| Compound | Case | Functional | Remark | Ferroelectric switching barrier [meV per formula unit] | ΔE between final and initial polarization states, E_final − E_initial, with dopants kept on their original sites [meV per formula unit] | Switched charge density along c divided by two (P_s) [μC/cm²] |
|---|---|---|---|---|---|---|
| wurtzite AlN with 4.17% Ca and 4.17% Ti on the cation sublattice | zero stress, one Al44Ca2Ti2N48 SQS supercell, coherent switching path through the planar layered-hexagonal structure | r2SCAN | not checked against measurements | 211.5 | 4.9 | 130.7 |
| Al–Ga co-doped polar o-phase Hf0.5Zr0.5O2 (Pca2_1) with Al on 3.12% and Ga on 3.12% of cation sites, compensated by vacancies on 1.56% of O sites | zero stress, single Hf15Zr15AlGaO63 SQS cell, homogeneous polarization switching with polar and spacer layers interchanged | r2SCAN | not checked against measurements | 42.4 | 23.2 | 42.4 |